First-principles data

| formula | space group | theory | remark | enthalpy of mixing ΔH_mix from the Fm-3m end members Rb2HfCl6 and Rb2HfI6 [meV atom⁻¹] |
|---|---|---|---|---|
| Rb2HfI3Cl3 | Fmm2 | WC | doubtful: it includes the strain energy of another functional's geometry | 10.60 |